- ZrFe4SiGe (space group Cmmm, No. 65): HISS (remark: doubtful) ΔH_mix relative to ZrFe4Si2 (P42/mnm) and ZrFe4Ge2 (P42/mnm) 2.151 meV atom⁻¹